DFT results

We ran DFT (r2SCAN) on the copper gallium manganese selenide Cu₂GaMnSe₄ [Aem2] (remark: not the ground state) and found that its electronic density of states near the Fermi level (within about 0.4 eV) is 0.373 states/eV per atom, its near-E_F spin polarization is 49.40 % and its largest local magnetic moment (spin contribution) is 4.083 μ_B. When the palladium platinum selenide PdPt₃Se₈ [R3̄] (+0.8% biaxial strain in the (0001) plane) is calculated with v2-sregTM, the electronic density of states near the Fermi level (within about 0.4 eV) is 0.638 states/eV per atom. When tetragonal Nb₅Ge₃ is calculated with BEEF-vdW, the electronic density of states near the Fermi level (within about 0.4 eV) is 0.460 states/eV per atom. We ran r2SCAN+rVV10 on Hf3TiTe8 [C2/m] and found that its electronic density of states near the Fermi level (within about 0.4 eV) is 0.304 states/eV per atom.